Computed values

compound & space group & case & method & remark & result \\
\hline
HfZrZnCuSn4 & Pmm2 & - & DFT-PBEsol & - & ΔEf -0.33 eV per atom \\
CH4N2Se & P21212 & under 3 GPa & PBEsol+D3(BJ) & - & calculated lowest direct bandgap 2.770 eV \\
intermetallic MgCoSn2 & Cmcm & - & PBEsol+DMFT & - & largest persistent d-electron local moment in the paramagnet 0.116 μ_B; max. d-shell μ_inst 1.343 μ_B; ratio of the quasiparticle effective mass to the band mass 1.252 \\
copper trifluoride & C2/m & - & HSE06+D3(BJ) & - & total magnetic moment per atom 0.50 μB per atom \\
Mg3ZnAl2P2N8 & P1 & - & PET-OMat-S (machine-learned potential) & - & minimum optical phonon frequency ω_min at the Γ point (imaginary modes negative) 154.1 cm⁻¹ \\
C12H8N2O4 & P-1 & - & r2SCAN+D3(BJ) & doubtful & hole effective mass (harmonic mean over directions) 4.924 m_0 \\
tantalum ruthenium phosphide (TaRu2P2) & P-3m1 & in the unit cell of TaNi2P2 & PBEsol+DMFT & - & largest persistent d-electron local moment in the paramagnet 0.045 μ_B; max. d-shell μ_inst 1.416 μ_B; ratio of the quasiparticle effective mass to the band mass 1.071 \\
Pb2HgSe2Cl2 & C2/m & in the unit cell of Pb2HgS2Cl2 & mBEEF & - & calculated energy gap 1.96 eV \\
lithium zirconium iridium silicide (LiZrIrSi) & F-43m & - & HSEsol & - & volume 14.4 Å3/atom \\
NaAs3O4I2 & Amm2 & - & DFT-HSE06 & - & calculated energy gap 0.93 eV \\
ordered In0.75Ga0.25Se & P3m1 & -2.4% strain along the [11-20] axis, no transverse cell relaxation & PBE0@PBE & - & calculated lowest direct bandgap 1.893 eV \\
intermetallic Ba4Fe & Pm-3m & - & HISS & - & calculated energy gap 0.00 eV \\
intermetallic MnNbZn4 & F-43m & - & SCAN & - & calculated energy gap 0.00 eV \\
TaMo2Si2C5 & P3m1 & - & PET-OMAD-S (machine-learned potential) & - & volume 11.9 Å3/atom \\
intermetallic V7Ir & Im-3m & - & DFT-PBEsol & - & DOS within ~0.2 eV of EF 1.164 states/eV per atom; GH 55.98 GPa; Hill-averaged Young's modulus 155.3 GPa; elastic constant C11 357.8 GPa; elastic constant C12 165.5 GPa; elastic constant C44 38.35 GPa \\
zinc bismuth oxide (ZnBi2O6) & Pnnm & - & DFT-PBEsol & doubtful: two programs disagree under PBEsol & onset energy of strong light absorption (abs. coeff. 10/μm) 1.260 eV; RI at 589 nm 2.479 \\